First-principles data

| Compound | Case | Method | Remark | Result |
|---|---|---|---|---|
| 8-formula-unit perovskite SrHfO3 cell containing 2 K substituted for Sr and 1 vacant O site | most stable configuration found, stress-free, Pm symmetry | r2SCAN+rVV10 | not checked against measurements | O character of the VBM 0.98; Hf contribution to the conduction band minimum 0.62; O contribution to the conduction band minimum 0.23; Sr contribution to the conduction band minimum 0.12 |
| V-doped anatase TiO2 (4 V on Ti sites and 1 Ti vacancy per 16 formula units) | lowest-energy configuration found, zero stress, space group C2 | r2SCAN+rVV10 | not checked against measurements | O character of the VBM 0.97; V contribution to the conduction band minimum 0.51; Ti contribution to the conduction band minimum 0.35; O contribution to the conduction band minimum 0.14 |